DFT results

Hf3RhIr2 [P4/mmm]; r²SCAN; reflectance (450 nm): 35 %; reflectance (550 nm): 45 %; reflectance (633 nm): 62 %; reflectance (650 nm): 63 %
Zr3RhPd2Al3 [P-62m]; r²SCAN; reflectance (450 nm): 50 %; reflectance (550 nm): 54 %; reflectance (633 nm): 58 %; reflectance (650 nm): 59 %